Simulation summary

LDA run on TiZrC (P3m1) finished: density of states within about 0.2 eV of the Fermi level = 0.672 states/eV per atom, mean Fermi velocity = 2.684 10⁵ m/s
optB88-vdW run on Y-Pt-Ag compound YPt4Ag (F-43m) finished: density of states within about 0.2 eV of the Fermi level = 0.747 states/eV per atom
PBEsol run on Ti-In compound Ti2In (P63/mmc) finished: density of states within about 0.2 eV of the Fermi level = 1.340 states/eV per atom, shear modulus (Hill average) = 53.56 GPa, Young's modulus (Hill average) = 139.3 GPa, elastic constant C11 = 196.6 GPa, elastic constant C12 = 113.6 GPa, elastic constant C13 = 48.85 GPa
revTPSS run on Mo-Ag-Ni compound MoAgNi2 (Pmm2) finished: density of states within about 0.2 eV of the Fermi level = 1.077 states/eV per atom, mean Fermi velocity = 2.456 10⁵ m/s
optB88-vdW run on Pd-Hg compound Pd7Hg (Fm-3m) finished: density of states within about 0.2 eV of the Fermi level = 1.579 states/eV per atom
HSE12s run on Ta2W4Nb (R-3m) finished: density of states within about 0.2 eV of the Fermi level = 0.585 states/eV per atom
r2SCAN run on Pt-Pd-Al compound PtPdAl2 (Fm-3m) finished: density of states within about 0.2 eV of the Fermi level = 0.304 states/eV per atom, mean Fermi velocity = 10.48 10⁵ m/s, Drude plasma energy (mean over directions) = 8.085 eV, resistivity times mean free path, ρλ (mean over directions) = 8.325 10⁻¹⁶ Ω m²
vdW-DF-cx run on tantalum titanium nitride (Ta4TiN5) (P-6m2) finished: density of states within about 0.2 eV of the Fermi level = 0.311 states/eV per atom
optB86b-vdW run on Pd-Cu-Ni-Sn compound PdCuNiSn2 (P3m1) finished: density of states within about 0.2 eV of the Fermi level = 0.354 states/eV per atom
LDA run on Cu3Zn (P4/mmm) finished: density of states within about 0.2 eV of the Fermi level = 0.283 states/eV per atom, mean Fermi velocity = 9.849 10⁵ m/s
r2SCAN+SOC run on Ti-Pt compound Ti3Pt (Pm-3n), 1.5 GPa finished: density of states within about 0.2 eV of the Fermi level = 1.165 states/eV per atom
r2SCAN run on zirconium sulfide (Zr2S) (P63/mmc), -0.75% uniaxial deformation along [0001] finished: density of states within about 0.2 eV of the Fermi level = 0.370 states/eV per atom, energy relative to the unstrained cell = 0.735 meV/atom, uniaxial stress, positive in tension = -1.668 GPa
LDA+SOC run on ReSSe (P-3m1) finished: density of states within about 0.2 eV of the Fermi level = 0.665 states/eV per atom
PBEsol run on Pd-Ni compound Pd4Ni (Immm) finished: density of states within about 0.2 eV of the Fermi level = 1.683 states/eV per atom, spin polarisation near the Fermi level = -53.67 %, shear modulus (Hill average) = 65.27 GPa, Young's modulus (Hill average) = 177.0 GPa, largest spin moment on one atom = 0.945 μB, Poisson's ratio (Hill average) = 0.356
r2SCAN run on hafnium niobium arsenide (HfNbAs) (P4/nmm) finished: density of states within about 0.2 eV of the Fermi level = 0.535 states/eV per atom, Drude plasma energy (mean over directions) = 4.317 eV, Drude plasma energy (in the basal plane) = 4.699 eV, Drude plasma energy (along c) = 3.429 eV, resistivity times mean free path, ρλ (mean over directions) = 14.57 10⁻¹⁶ Ω m², resistivity times mean free path, ρλ (in the basal plane) = 13.02 10⁻¹⁶ Ω m²
PBEsol+SOC run on TiNbV4 (F-43m), on the lattice of TiNbCr4 finished: density of states within about 0.2 eV of the Fermi level = 1.600 states/eV per atom
PBEsol run on titanium silver germanide (Ti6AgGe) (P-6m2) (remark: doubtful: the average over energy may be far from the value at the Fermi level itself, and can even change the other way) finished: density of states within about 0.2 eV of the Fermi level = 1.117 states/eV per atom
LAK run on Sc2N (P-3m1), on the lattice of Sc2O finished: density of states within about 0.2 eV of the Fermi level = 0.861 states/eV per atom, mean Fermi velocity = 2.556 10⁵ m/s
r2SCAN+rVV10 run on Ca-Hf-Pt compound CaHfPt2 (P4/mmm) finished: density of states within about 0.2 eV of the Fermi level = 0.501 states/eV per atom, mean Fermi velocity = 6.105 10⁵ m/s
HSE06 run on lutetium ruthenium boride (LuRu3B) (Pm-3m), cell parameters taken from HfRu3B finished: density of states within about 0.2 eV of the Fermi level = 0.716 states/eV per atom
OFR2 run on Sr-Au-Ga compound Sr2Au3Ga (Pmm2) finished: density of states within about 0.2 eV of the Fermi level = 0.583 states/eV per atom
HSE06 run on CsAgF5 (C2/m) finished: density of states within about 0.2 eV of the Fermi level = 0.060 states/eV per atom
HSE12s run on V2ZnN (R-3m) finished: density of states within about 0.2 eV of the Fermi level = 0.441 states/eV per atom, mean Fermi velocity = 4.196 10⁵ m/s
LDA run on CrB-type nickel monoboride, under +3% shear between [010] and [100] finished: density of states within about 0.2 eV of the Fermi level = 0.278 states/eV per atom, mean Fermi velocity = 4.645 10⁵ m/s, energy relative to the unstrained cell = 3.137 meV/atom, shear stress = 4.375 GPa